Crystal & Space group & System & Method & Computed energy gap [eV] \\
\hline
strontiofluorite (SrF2) & - & (111) surface plane, 13.3 Å film & WC & 6.62 \\
diamond-cubic Ge & Fd-3m & - & PBE0 & 0.92 \\
monoclinic HfSiC2 & Cm & - & PBE0@PBE & 2.19 \\
monoclinic BiSbS3 & Cm & ultrathin sheet, 2 layers & HSE06@PBE & 1.45 \\